crystal, space group, system, method, remark, result
Ca-Ti co-doped wurtzite AlN with 16.7% Ca and 16.7% Ti on the cation sites, -, "(0001)-oriented film at 0% biaxial strain, single Al32Ca8Ti8N48 special quasirandom structure, monodomain", r2SCAN meta-GGA, not checked against measurements, elastic constant C11 287 GPa; elastic constant C12 131 GPa; elastic constant C13 111 GPa; elastic constant C33 242 GPa; elastic constant C44 86 GPa
vanadium aluminum carbide (V2AlC), P6_3/mmc, "V_C–H complex, H coordinated by 6 V", r2SCAN meta-GGA, -, partial charge on hydrogen from Bader analysis -0.73 e; H Bader volume 4.9 Å^3
the gas-phase dissociative electron attachment e⁻ + TiCl(NH2)3 → Ti(NH2)3 + Cl⁻, -, -, ωB97M-V//ωB97X-D3(BJ), not checked against measurements, 0 K thermochemical limit for the reaction 0.79 eV
cubic boron arsenide, -, "Cu replacing B, charge state -2", r2SCAN meta-GGA, -, d(Cu–As) for the 4 closest As atoms 2.21 angstrom; stretching force constant between copper and each of its 4 nearest arsenic atoms 9.8 eV/Å²
molybdenum disilicide (MoSi2), I4/mmm, "vacancy-mediated Ag diffusion, occupying the Si lattice site, associated with a missing Si atom", r2SCAN meta-GGA, not checked against measurements; may not be converged with the cell's size, solute–vacancy binding enthalpy at 0 K (positive when the pair is bound) -0.35 eV
"hydroxylated α-Al2O3(0001), with 15.3 bridging OH per nm²", -, surface O atom (bonded to 4 Al; 2.2 Å below the surface's top heavy atom; one of 21 alike), HSE06 ΔSCF on r2SCAN+rVV10 geometries, -, O 1s core-electron binding energy (CEBE) relative to vacuum after calibration to a single measured line 534.39 eV
the gas-phase dissociative ionization e⁻ + ZrCpBr2 → ZrBr2 + Cp⁺ + 2 e⁻, -, -, PBE0-D3(BJ)//ωB97X-D3(BJ), not checked against measurements, 0 K thermochemical limit for the reaction 12.97 eV
rutile TiO2, P42/mnm, Ir on Ti's site, r2SCAN meta-GGA, this charge state isn't settled, Ir–O nearest-neighbour bond length for charge +3 1.89 angstrom; magnitude of the Ir displacement from its lattice site for defect charge +3 0.01 angstrom
tungstenite (tungsten disulfide), P6_3/mmc, Ag interstitial, HSE06 hybrid DFT, a lower state may be missing; a less sure level; may be too deep; less sure for a partly filled d or f shell; this method missed its lab check, (0/1+) CTL above the VBM 1.40 eV; (0/1+) CTL below the CBM 0.19 eV
amorphous HfO2 with 6.7 F per nm², -, "reaction F* + aniline → NHPh* + HF, 1.19 nm² cell, gas at 10 Pa", transition-state theory on optB88-vdW//r2SCAN+rVV10, r2SCAN+rVV10 missed its lab check on sticking probabilities; includes a rearrangement of the surface; one patch of a glass that a learned potential made; the slab has a lower form, "log10 of the site-normalized net reaction rate in s⁻¹ at 150 °C, with competing channels neglected -14.4; log10 of the site-normalized net reaction rate in s⁻¹ at 250 °C, with competing channels neglected -9.2; log10 of the site-normalized net reaction rate in s⁻¹ at 350 °C, with competing channels neglected -7.3; log10 of the site-normalized net reaction rate in s⁻¹ at 450 °C, with competing channels neglected -6.3"
"In-Ga-Zn oxide (amorphous, 1:2:1 metal atomic ratio)", -, "Ga atom (bonded to 4 O; to 5 O without the defect; 2.37 Å from the defect) at an O vacancy holding one H (charge +1; as H on metal; the missing O was bonded to 1 In, 2 Ga and 1 Zn; nearest metals Zn at 1.9 Å, In at 2.0 Å, Ga at 2.4 Å, Ga at 2.9 Å and Ga at 3.2 Å)", LAK on r2SCAN geometries, such values missed their lab check; a learned potential made the glass; includes a lasting rearrangement of the glass, ⁷¹Ga NMR quadrupolar coupling parameter C_Q 24.2 MHz
TiBr2* + H* → TiBr* + HBr* on γ-TiAl(110) (Al termination), -, -, harmonic transition-state theory on RPBE//rev-vdW-DF2, -, "300 °C reverse rate constant per site at unit coverages, log10(k/s⁻¹) 11.3"
B in place of one Co atom 4.0 Å below the ferromagnetic Co(0001) surface, -, -, RPBE on rescaled rev-vdW-DF2 geometries, the same calculation in rev-vdW-DF2 missed its lab check on pure metals, "reaction energy for substituting B for Co, consuming BH3(g) and releasing 3/2 H2(g) and ferromagnetic Co(s) 0.25 eV"
bare Ru(0001), -, "reaction [C2H3O2]* + Ru(C6H6)(chd) → [C2H3O2]Ru(C6H6)* + chd (Ru(C6H6)(chd) = (benzene)(1,3-cyclohexadiene)ruthenium) at a full inhibitor layer of acetic acid (bound by AcOH → C2H3O2* + ½ H2; 7.6 per nm²), 1.57 nm² cell", r2SCAN+rVV10, "not checked against measurements; from a constrained structure, not a true saddle; the true top may be higher", ETS − E(separated reactants) 2.70 eV; reaction barrier from the adsorbed state 3.14 eV
free-standing monolayer h-BN with a Stone-Wales defect and one adsorbed Pd atom, -, "adatom arriving from the upper side, at its relaxed position", r2SCAN+rVV10, this method missed its lab check; the atom heals the defect, out-of-plane position relative to the sheet centre plane 1.85 angstrom
InGaZnO4:Ti (R3m) at a doping concentration of 7.7×10²⁰ cm⁻³ (6.25% of Zn replaced), -, "gallium and zinc occupying different crystal layers, neutral dopant superlattice, r2SCAN cell parameters of the undoped host, SOC excluded", LAK on r2SCAN geometries, the same calculation in HSE06 missed its lab check; the Fermi level is uncertain, EF − E_VBM 3.380 eV; shift of the absorption edge to higher energy 1.424 eV
Mo substituted at the Ni position in non-crystalline Ni60Nb40, -, arithmetic mean over sites, r2SCAN meta-GGA, not checked against measurements; a learned potential made the glass; only 1 site gave a value; sites were chosen for an easy hop of the host's atom, "defect-pair binding energy with a neighbouring V_Ni (positive: attractive, negative: repulsive) -0.10 eV; ΔE‡ for the hop into a neighboring Ni vacancy 0.10 eV"
defect-free freestanding 1H-MoS2 monolayer with one N atom on it, -, as landed, r2SCAN+rVV10, within the noise, harmonic frequency of the adsorbate's 3rd highest mode (substrate held fixed) 43 cm⁻¹
F(ads) layer on Si/Ti-terminated TiSi2(131) (C54 structure with a < b < c), -, periodic surface cell of 1.11 square nanometres, rev-vdW-DF2, not checked against measurements, "average formation energy per adsorbed species at 0.9 per square nanometre, relative to F2 in the gas phase -4.71 eV; average formation energy per adsorbed species at 3.6 per square nanometre, relative to F2 in the gas phase -4.42 eV; average formation energy per adsorbed species at 5.4 per square nanometre, relative to F2 in the gas phase -4.21 eV; average formation energy per adsorbed species at 7.2 per square nanometre, relative to F2 in the gas phase -4.09 eV; average formation energy per adsorbed species at 9.0 per square nanometre, relative to F2 in the gas phase -4.04 eV; average formation energy per adsorbed species at 10.9 per square nanometre, relative to F2 in the gas phase -3.99 eV"
hydroxylated (-111) surface of monoclinic ZrO2 with 4.5 bridging OH groups per nm², -, "surface Zr atom (bonded to 6 O, and to O of the adsorbate; 1.5 Å below the adsorbate-free surface's top heavy atom) beside intact adsorbed acetic acid, adsorption density 0.75 nm⁻²", HSE06 ΔSCF on r2SCAN+rVV10 geometries, "its lab check passed, but had no case like this; at best metastable, as a reacted form is lower; a bond of the surface opens; less sure for a transition metal in a compound", Zr 3d5/2 chemical shift referenced to the substrate's own Zr 3d5/2 line 0.11 eV
reaction 8/3 CoAl(s) + Co(acac)2(g) → 4/3 Al2O3(s) + 11/3 Co(s) + 13/2 C(s) + 7/2 CH4(g), -, acac: acetylacetonate, r2SCAN+rVV10//rev-vdW-DF2, "this method missed its lab check, putting depositions too far uphill", "ΔE_rxn (electronic) -14.50 eV; ΔG_rxn (200 °C, each gas at 1 bar) -15.63 eV; ΔG_rxn (300 °C, each gas at 1 bar) -15.82 eV; ΔG_rxn (400 °C, each gas at 1 bar) -15.98 eV"
"methyl-terminated amorphous SiO2 with residual OH (2.8 Si-CH3 and 1.4 OH per nm²), a model of SiOCH", -, "reaction O-H* + CoCp2 → O-Co(C5H5)* + CpH (CoCp2 = bis(cyclopentadienyl)cobalt) at a full inhibitor layer of acetic acid (bound by AcOH + OH* → C2H3O2* + H2O; 0.7 per nm²), surface cell area 1.45 nm², p = 10 Pa", transition-state theory on r2SCAN+rVV10, "not checked against measurements; from a constrained structure, not a true saddle; one patch of a glass that a learned potential made; the slab may have a lower form; the true top may be higher; with estimated vibrations", "Arrhenius activation energy of the reaction from the adsorbed state at 250 °C 1.62 eV; log₁₀ of the Arrhenius prefactor for the surface reaction starting from the adsorbed state, in s⁻¹, at 250 °C 12.1; decadic logarithm of the rate coefficient in s⁻¹ for reaction out of the adsorbed state at 250 °C -3.6; log10(k_−1/s⁻¹) for the reverse step at 250 °C 7.4; lg of the reactive collision probability at the surface at 250 °C -15.2"
low-density amorphous InGaZnO4 (4.75 g/cm³), -, "O atom (bonded to 2 In and 1 Ga; 3.80 Å from the defect) at interstitial H (charge -1; as a hydroxyl; nearest metals Zn at 2.3 Å, Ga at 2.3 Å, In at 2.6 Å, In at 2.8 Å and In at 2.8 Å)", r2SCAN meta-GGA, "such values missed their lab check; a learned potential made the glass; it may ionize in a larger cell; metals trap two of the electrons, and in HSE06 such forms are almost never as stable as charge +1; includes a lasting rearrangement of the glass", oxygen-17 quadrupolar coupling C_Q 4.64 MHz; asymmetry ηQ of the quadrupole coupling tensor 0.61
gas-phase dissociative ionization e⁻ + AlMe2(hfac) → AlMe(hfac)⁺ + CH3 + 2 e⁻, -, hfac: hexafluoroacetylacetonato, r2SCAN-D4//ωB97X-D3(BJ), not checked against measurements, 0 K thermochemical limit for the reaction 9.41 eV
wurtzite gallium nitride, P6_3mc, "B interstitial, in the lowest-energy configuration along its migration path", GGA-PBEsol, a rival form or path lies close; not checked against measurements, "trace of the relaxation volume tensor for q = +3, EF at the VBM 13.3 Å^3; relaxation volume ΔV_rel of the +3 charge state, Fermi energy at the conduction band edge 30.1 Å^3"
aqueous cleavage of the Ge-O bond of GeH(GeH3)2-OH (a cluster model of germanium) by HF2⁻, -, "1 M etchant, 3 more waters treated explicitly, associative channel, distinct from the lowest-lying path found", LC-ωPBE-D3(BJ)/SMD//B3LYP-D4, "this method missed its lab check; rough, as a constrained structure stands in for a saddle", "free energy of activation ΔG_act (25 °C, max. rise from reactants or any prior minimum) 52.8 kJ/mol"
amorphous SiBCN containing 8 atomic percent hydrogen (modeled as Si28B24N54C8H10), -, "reaction B-N + NH3 → B-NH2 + H-N of one molecule with one B-N bond, at one 1.51 Å bond selected for low product energy, attacked B coordinated by 3 N, leaving N by 1 B and 2 Si, its other bonds at 96° and 105° to the breaking bond", PBE0-D3(BJ) on r2SCAN+rVV10 geometries, the same calculation in r2SCAN+rVV10 missed its lab check on reaction energies; the glass is a bond-switching model; this glass's gap and easiest reactions may be those of defects, "energy change on reaction, starting from the free gas and the gas-free glass (negative when favoured) -2.25 eV"
InF3(01-12), -, "ligand transfer F* + BCl3 → Cl* + BFCl2, which hands Cl to a top In atom (originally bonded to 6 F; already with 1 Cl in place of as many F), 1.17 nm² cell", r2SCAN+rVV10, -, length of the newly formed Cl-In bond in the product 2.46 angstrom
H-covered Al0.25Ga0.75N(000-1) surface, -, "reaction Mg(C5H5)2(g) + H* → MgC5H5* + C5H6(g) (exchange with a surface group; the molecule's C atom bonds to the surface group's H atom, and the rest of the molecule stays on the surface) at a surface N atom, H on 3 of every 4 surface atoms, 1.04 nm² slab cell", transition-state theory on HSE06-D3(BJ)//r2SCAN+rVV10, not checked against measurements; crowded by its periodic images; one random arrangement of the alloy, "lg(k/s⁻¹), intermediate → TS, at 700 °C 4.9; lg(k/s⁻¹), intermediate → TS, at 900 °C 6.2; lg(k/s⁻¹), intermediate → TS, at 1100 °C 7.1"
CH3NH2* → CH3NH* + H* on Co/Si-terminated CoSi2(110), -, -, rev-vdW-DF2, not checked against measurements, "energy change of the surface reaction, each species adsorbed on its own -0.36 eV"
gaseous Ir(NMe2), -, name: (dimethylamido)iridium, CCSD(T)//ωB97X-D3(BJ), not checked against measurements; a ground state's spin is unsure; spin-contaminated, IE_ad 7.19 eV
Mg substituting for Al at the 180° domain wall on (21-30) in wurtzite AlN, -, "IDB* domain wall, kink-to-kink distance 2½ cells, step carried by the kinks already present, charge state q = -1, planar defect density of 1 per 82 Å² of wall", PBEsol on r2SCAN+rVV10 geometries, "not checked against measurements; uncorrected for its images' field, which can attract the wall", "binding energy of the defect to the domain wall, positive for attraction 0.073 eV; energy difference between the two domains (absolute value) 0.000 eV"